* CdZnSSe (P3m1): PET-OMAD-S (machine-learned potential) volume 24 Å³/atom
* orthorhombic Y<sub>2</sub>MnNiCo<sub>2</sub> (Pmna, no. 53), m/n superlattice, m = 2, n = 2: MACE-MPA-0 (machine-learned potential) volume 16 Å³/atom